DFT results

With r2SCAN+U, we obtain for rubidium potassium cobalt fluoride (Rb2KCo2F7) (#44) a formation energy of -2.73 eV per atom.
With r²SCAN, we obtain for the Sc-Ti compound Sc3Ti (#194) a mean Bader basin volume (Sc) of 17.6 Å³ and a mean Bader basin volume (Ti) of 38.6 Å³.
Calculations on CH3Cl (#36) with r2SCAN+rVV10 yield a shear modulus of 6.3 GPa, a Young's modulus of 15.6 GPa, a Poisson ratio of 0.25, a density of 1.50 g/cm³, a hydrostatic bulk modulus of 10.3 GPa and a universal anisotropy index of 0.98.
Calculations on strontium nickel rhodium arsenide (Sr2NiRh4As3) (#115) with r²SCAN yield a states at the Fermi level of 0.55 per eV per atom.
With r2SCAN+rVV10, we obtain for strontium lead sulfide (SrPb3S4) (#65) a distance to the next valence band of 1.49 eV.
Calculations on cesium potassium plutonium chloride (CsKPuCl6) (#163) with r2SCAN+rVV10 yield a volume of 37.1 Å³ per atom.
With r2SCAN+rVV10, we obtain for Pb2K2TeS2 (#12) a volume of 35.1 Å³ per atom.
Calculations on beta-nickel monoaluminide with r²SCAN yield an interband ε2 (0.5 eV) of 4.2, an interband ε2 (0.75 eV) of 1.4, an interband ε2 (1 eV) of 1.2, an interband ε2 (1.25 eV) of 3.1, an interband ε2 (1.5 eV) of 3.7 and an interband ε2 (2 eV) of 5.9.